DFT results

(101) face of α-cristobalite SiO2 bearing 2.4 –OSi(CH3)3 and 2.4 –OH groups per square nanometer, band of the umbrella of CH3 bonded to Si (the higher in wavenumber of 2 such; 2 modes per cell) at the reacting site after the step O-H* + HfCl4 → O-HfCl3* + HCl, cell area 1.6 nm² by rev-vdW-DF2 (remark: not checked against measurements; one of several forms of this termination; the product may have lower forms) → IR intensity per cell from the dynamic dipole normal to the surface 11 km/mol
Si(100)-(2×1), with one H on each dimer atom, band of the antisymmetric deformation of CH3 bonded to O (4 modes per cell) at the reacting site after the step Si-H* + SiPh(OMe)3 → Si-SiPh(OMe)2* + MeOH, 1.2 nm² cell by rev-vdW-DF2 (remark: not checked against measurements; the product may have lower forms) → IR intensity per cell from the dynamic dipole normal to the surface 4.4 km/mol